First-principles data

At the LAK on r²SCAN geometries level, an O atom (bonded to 2 In, 1 Ga and 1 Zn; 3.34 Å from the defect) at an O vacancy holding one H (charge +1; as H on metal; the missing O was bonded to 1 In, 1 Ga and 1 Zn; nearest metals Ga at 2.0 Å, In at 2.3 Å, Zn at 2.5 Å, Ga at 2.8 Å and Ga at 3.2 Å) in InGaZnO4 (amorphous) (remark: such values missed their lab check; a learned potential made the glass) shows an oxygen-17 quadrupolar coupling C_Q of -2.08 MHz.